Calculated properties

According to r2SCAN with spin-orbit coupling, ordered Mg₀.₅Hg₀.₅In₂Se₄ (F4̄3m, cubic) (temperature: 300, doping: 20) has a peak thermoelectric power factor (PF) for electrons at 300 K with a constant relaxation time of 10 fs of 0.9 μW/(cm K²), a best-axis power factor S²σ at optimal electron doping at 300 K for a relaxation time of 10 fs of 0.9 μW/(cm K²), a transport effective mass of holes for p = 10²⁰ cm⁻³ at 300 K of 1.75 m₀, a power factor S²σ at optimal hole doping at 300 K for a relaxation time of 10 fs of 18.6 μW/(cm K²) and a p-type PF_max (best axis, 300 K, τ = 10 fs) of 18.6 μW/(cm K²).